Calculations on a C atom (bonded to O and Mo, and to 2 Cu of the surface; one of 2 alike) of intact adsorbed Mo(CO)6 on bare Cu(100) (coverage 0.99 per nm²) with r2SCAN on r2SCAN+rVV10 geometries (remark: at best metastable, as a reacted form is lower) yield an atoms-in-molecules (AIM) charge on C in the ground state of 0.47 e, a QTAIM charge of C in the presence of the core hole, including the hole's charge of -0.28 e and an adsorbate Bader electron gain in the core-hole state (overstates charge transfer) of 1.21.